Calculated properties

Crystal  Space group  Theory  Calculated band gap Eg [eV]
ScIrSi  Pnma, No. 62  r2SCAN  0.00
Lu₃Os₃Ga₈Sb  Pm3̄m, No. 221  r2SCAN  0.00
Y₃CuGeSe₇  P6₃, No. 173  r2SCAN+rVV10  1.48
SrH₂Cl₄  Fdd2, No. 43  HSE06  7.00